Computed values

VRuRh (space group P6₃/mmc) by r²SCAN -> mean atomic volume 13 Å³/atom
La2Y3 (space group Pnma) by r²SCAN -> mean atomic volume 35 Å³/atom
BaCo2O4 (space group Pmmn) by r²SCAN+U shifted to the HSE06 gap -> n(0) 2.21, ion-clamped dielectric constant 4.87, RI at 589 nm 2.29, long-wavelength birefringence 0.099, birefringence at a wavelength of 589 nm 0.119, constringence 18
hexagonal Ni2In (space group P63/mmc) by r²SCAN -> shortest Ni–In distance 2.46 Å, NN Ni–Ni separation 2.59 Å